DFT results

According to r²SCAN, of the electrons alone, at long wavelengths, MgAs₂O₆ (#162) has an index of refraction of 1.857 and an optical anisotropy Δn of 0.204. According to DFT (r2SCAN), LaIr₂GeSi (#107) has a mean atomic volume of 18.2 Å^3/atom. At the DFT (r2SCAN) level, Ba2Rh3Ir (R-3m) shows a magnetic moment per atom of 0.16 μB per atom. At the HSE06 with spin-orbit coupling level, PbHgSeS (#156) shows an E_g^dir − E_g (HSE06+SOC) of 0.14 eV and a HSE06 VBM valley splitting of 84 meV. At the DFT (r2SCAN) level, Li₃AuN₄ (#166) shows a formation enthalpy of -0.32 eV per atom. According to DFT (r2SCAN), BaGaSi (#191) has a formation enthalpy of -0.48 eV per atom. According to DFT (r2SCAN), M'-LuTaO₄ (#13) (window: 120 400) has a wavenumber of the most intense Raman band in the 120–400 cm⁻¹ region of 281 1/cm, a scattering efficiency S of the strongest band at Raman shifts from 120 to 400 cm⁻¹ of 97.1 10⁻⁹ per cm and steradian, a total Raman scattering efficiency in the 120–400 cm⁻¹ range (excluding LO modes) of 293.4 10⁻⁹ per cm and steradian, an area of the strongest Raman peak at 120–400 cm⁻¹ normalized to the total area above 50 cm⁻¹ (LO phonons omitted) of 12 % and an ω_max(Γ) without LO-TO splitting of 815 1/cm. According to DFT (r2SCAN), ordered Cs₀.₅Rb₀.₅Sn₂ (#216) has a ρ_calc of 5.68 g/cm^3, a ΔE vs. competing phases of 162 meV/atom, an E_coh of 2.54 eV per atom and a density of states at the Fermi level of 0.56 per eV per atom.